formula	symmetry	system	functional	remark	result	observed
O4SiZr	I41/amd, tetragonal	nitrogen at the oxygen position complexed with yttrium at the zirconium position, charge 0, spin 1, about Cs symmetry, nucleus: O with 1 Si at 1.58 Å, 1 Zr at 2.16 Å and 1 Y at 2.38 Å, 2.61 Å from the atom with the most spin	r2SCAN on HSE06 geometries	-	¹⁷O quadrupole coupling constant -2.76 MHz; local spin population from Voronoi analysis 0.051 electrons	-
single Sn atom adsorbed on Pd(100)	-	-	transition-state theory on r2SCAN+rVV10 with PBEsol's prefactor	this method missed its lab check on barriers; the slab's magnetism may be an artefact; the prefactor is assumed, and may be tenfold off	rate constant kex(25 °C) per path for exchange with a surface atom 0.0035 s⁻¹; rate constant kex(100 °C) per path for exchange with a surface atom 3.6 s⁻¹; rate constant kex(250 °C) per path for exchange with a surface atom 9400 s⁻¹; rate constant kex(400 °C) per path for exchange with a surface atom 740000 s⁻¹	-
Si2N2O	Cmc21	Cr on Si's site, net spin 3 μB at charge -1 and 4 μB at charge -2	HSE06 + one-dimensional multiphonon theory	depends on where the coupling is taken; such values missed their lab check badly, and real capture can be far faster	direct non-radiative multiphonon capture cross-section for electrons at 300 K, defect initially in charge state -1 3.5e-19 cm²; direct non-radiative multiphonon capture cross-section for electrons at 150 K, defect initially in charge state -1 2.7e-20 cm²; direct non-radiative multiphonon capture cross-section for electrons at 450 K, defect initially in charge state -1 1.3e-18 cm²; electron capture coefficient Cn at 300 K by direct multiphonon capture, initial charge state -1 6.1e-12 cm³/s; thermal activation energy of σn near 300 K, electron capture at q = -1 0.09 eV	-
CH2CH2I adsorbed on the MeCp-precovered Ru(0001) surface (1.9 MeCp/nm²)	-	periodic surface cell of 1.59 square nanometres	optB88-vdW//rev-vdW-DF2	the same calculation in rev-vdW-DF2 missed its lab check on clean surfaces; an adsorbed state may be short-lived	energy of formation from CH4(g), HI(g) and H2(g) 0.69 eV	-
zinc-blende GaP	F-43m	Si on P's site, in its lowest form at each charge	DFT-r2SCAN	not checked against measurements	(−/0) level relative to the valence band maximum 0.05 eV; linear pressure coefficient of ε(0/-1) − E_VBM -2 meV/GPa; pressure coefficient of the depth of the (0/-1) charge transition level below the conduction band edge -18 meV/GPa	GaP (F-43m): defect level above the valence band 0.204 eV (for Si, acceptor, luminescence)
one Si atom on free-standing monolayer h-BN with a single B vacancy	-	-	rev-vdW-DF2 on r2SCAN+rVV10 geometries	r2SCAN+rVV10 missed the one such barrier measured; partly strain, at r2SCAN+rVV10's lattice constant	saddle-point energy for passage through the sheet relative to the isolated atom -9.53 eV; penetration TS energy referenced to an adatom on the defect-free sheet -8.75 eV	-
reaction Ni(CH2CHCH2)Cp(g) + SiCl4(g) + 3 H2(g) → NiSi(s) + CpH(g) + CH3CHCH2(g) + 4 HCl(g)	-	-	RPBE//rev-vdW-DF2	this method missed its lab check, putting depositions too far uphill	ZPE-uncorrected reaction energy (electronic energies only) 0.72 eV; ΔG at 200 °C with each gas at 1 bar -0.11 eV; ΔG at 300 °C with each gas at 1 bar -0.31 eV; ΔG at 400 °C with each gas at 1 bar -0.51 eV	-
HfSi2	Cmcm, orthorhombic	C49 phase (c < a < b setting), (100)[001] shear, remaining stress components relaxed to zero	DFT-r2SCAN	past the first instability in r2SCAN	strain normal to the shear plane at 14% shear strain 2.5 %; strain normal to the shear plane at 17.5% shear strain 3.9 %; strain normal to the shear plane at 21% shear strain 5.3 %; strain normal to the shear plane at 24.5% shear strain 6.9 %; strain normal to the shear plane at 28% shear strain 8.5 %	-
a-In–Ga–Zn–O with cation ratio In:Ga:Zn = 1:2:1	-	O atom (bonded to 1 In, 1 Ga and 2 Zn; 3.59 Å from the defect) at an O vacancy holding two H (charge +2; as one H on metal and a hydroxyl; the missing O was bonded to 1 In, 1 Ga and 1 Zn; nearest metals Zn at 1.9 Å, Ga at 2.1 Å, In at 2.9 Å, Ga at 3.3 Å and Ga at 3.3 Å)	DFT-r2SCAN	such values missed their lab check; a learned potential made the glass	C_Q(¹⁷O) 2.03 MHz; EFG asymmetry parameter η 0.78	-
H3O⁺-mediated In–P bond hydrolysis in In(OH)2(H2O)–PH2 (InP cluster model) in aqueous solution	-	microsolvated by 2 additional H2O, c(etchant) = 1 mol/L, bond hydrolysis	r2SCAN-D4/SMD//B3LYP-D4	this method missed its lab check; includes the metal's uptake of water; the metal may hold too few waters	Gibbs free energy of the reactant complex relative to the separated reactants at 25 °C -50.3 kJ mol⁻¹; free energy of the first TS referenced to the isolated reactants, 3 H transferred, T = 25 °C 24.9 kJ mol⁻¹; Gibbs energy of the reaction intermediate referenced to the infinitely separated reactants (bond still intact, nothing newly coordinated to the metal except water, 25 °C) -20.1 kJ mol⁻¹; relative free energy of TS2 at 25 °C (In-P cleavage, separated reactants taken as zero) 0.3 kJ mol⁻¹; Gibbs free energy change from the separated reactants to the product complex at 25 °C -19.0 kJ mol⁻¹	-
amorphous In-Zn mixed oxide with a molar In-to-Zn ratio of 1:1	-	O atom (bonded to 2 In and 2 Zn; 3.01 Å from the defect) at interstitial H (charge -1; as H on metal; nearest metals In at 1.8 Å, Zn at 2.6 Å, In at 3.1 Å, Zn at 3.1 Å and Zn at 3.1 Å)	DFT-r2SCAN	such values missed their lab check; a learned potential made the glass; usually not the lowest form at this charge	C_Q(¹⁷O) -2.17 MHz; EFG asymmetry parameter η 0.60	-
Bi	R-3m, rhombohedral	cleavage along the (10-11) plane, A7, step-wise cleavage, lateral cell edges 9.06 and 9.80 Å at 62° to each other	r2SCAN+rVV10 on r2SCAN geometries	not checked against measurements; may depend on the slab's thickness	relaxed work of separation W_sep for the lowest-energy structure found with r2SCAN (both surfaces combined) 1.196 J/m²	-